Computed values

| Crystal | Space group | Functional | Result | measured |
|---|---|---|---|---|
| MnSi2Bi | P-1 | r²SCAN+rVV10 | crystal density 7.35 g/cc; energy relative to competing phases 114 meV/atom; cohesive energy 4.00 eV atom⁻¹; DOS(E_F) 0.17 per eV per atom | - |
| SiO2 | R-3m | r²SCAN+U+rVV10 | crystal density 2.30 g/cc | SiO2 (α-tridymite): density = 2.26 g/cm³ |